Simulation summary

At the DFT (PBEsol) level, Hg$_{4}$S$_{2}$SeTe (space group Cm, monoclinic) shows a mean Hg-site bond distance (CN = 6) of 2.866 angstrom.